Compound & Space group & System & Method & Result \\
\hline
Hf3Zr2MnGaSb2 & Amm2 & no spin & MS1 & density of electronic states g(E) within roughly 0.4 eV on either side of the Fermi level 0.744 states/eV per atom \\
Fe$_2$Co$_2$Pd$_3$ & R3m & +2.4% (0001) biaxial strain & MACE-MPA-0 (machine-learned potential) & energy relative to the unstrained structure 12.14 meV/atom; mean biaxial stress (tension positive) 5.669 GPa \\
ZrTeF2 & Pmmn & - & SevenNet-0 (machine-learned potential) & atomic volume 16.3 Å^3/atom \\
C$_5$N$_4$ & R3c & - & HSE06+D3(BJ) & formation energy from the elements 0.74 eV atom⁻¹ \\